According to r²SCAN+rVV10, CaSnSb2 in I4/mcm has an average interband ε₂ between 800 and 2500 nm of 11. According to r²SCAN, ZrPd5Pt6 in No. 71 has an average interband ε₂ between 800 and 2500 nm of 66. At the r²SCAN level, Zr6PdC4 in No. 63 shows an average interband ε₂ between 800 and 2500 nm of 35. According to r²SCAN, YPtSi3 in I4mm has an average interband ε₂ between 800 and 2500 nm of 29.